Within DFT (r2SCAN), monoclinic Al$_8$As$_3$PSb$_4$ (#5) is found to have a min. Sb–1NN distance of 2.649 Å and a maximum first-shell bond length around antimony of 2.675 Å. rhombohedral Ag-Cu compound AgCu$_8$ (#148) was studied in MACE-MPA-0 (machine-learned potential), where its energy relative to the P-31m phase equals -0.15 meV per atom. Within DFT (r2SCAN), C15 ZrCo2 (Fd-3m) (+0.5% biaxial strain in the (001) plane) is found to have a D$_{calc}$ of 8.634 g/cc, a mean distance to the closest neighbouring atom of 2.555 Å, a min. Co–1NN distance of 2.419 Å, a maximum first-shell bond length around cobalt of 2.430 Å and a (001) out-of-plane strain of -0.477 %. In the lab, unstrained ZrCo2 (Fd-3m) shows a density of 8.46 g/cm³. Within DFT (r2SCAN), TiMo5NiPt (Pmm2) is found to have a formation enthalpy of -0.12 eV atom⁻¹. Within DFT (r2SCAN), hexagonal La-Co-Ga compound LaCo$_2$Ga (#194) (remark: doubtful) is found to have an average DOS within approximately ±0.2 eV of the Fermi level of 0.692 states/eV per atom. Within MS2, YGe2 (P6/mmm) is found to have an average DOS within approximately ±0.2 eV of the Fermi level of 0.453 states/eV per atom and a Fermi velocity averaged over the Fermi surface of 7.095 10⁵ m/s. Within DFT (PBEsol), trigonal Cd$_6$Se$_5$Te$_3$Zn$_2$ (#156) (under +2.25% shear between [0001] and [1-100]) is found to have a strain energy E$_s$ of 0.563 meV per atom and a shear stress τ of 0.282 GPa. tetragonal Co-Cu compound Co$_3$Cu$_5$ (#123) was studied in EAM (force field) (remark: without LO-TO splitting), where its ω$_{max}$(Γ) equals 295 cm⁻¹. VNi4S4 (I-42m) was studied in DFT (PBEsol), where its average DOS within approximately ±0.2 eV of the Fermi level equals 0.999 states/eV per atom, its isotropic shear modulus μ (Hill approximation) equals 42.46 GPa, its aggregate Young's modulus Y (VRH) equals 115.0 GPa, its C$_{11}$ equals 183.0 GPa, its C$_{12}$ equals 102.1 GPa and its C$_{13}$ equals 109.9 GPa. YAl12 (Fm-3m) was studied in hybrid DFT (HSE06) (remark: doubtful: it includes the strain energy of another functional's geometry), where its formation enthalpy equals 0.30 eV atom⁻¹. NaGaTe2 (P-4m2) was studied in mBEEF, where its volume per atom equals 34.1 A^3/atom. Within hybrid DFT (HSE06), cubic Nb-Ir compound NbIr$_2$ (#227) is found to have a formation enthalpy of -0.27 eV atom⁻¹.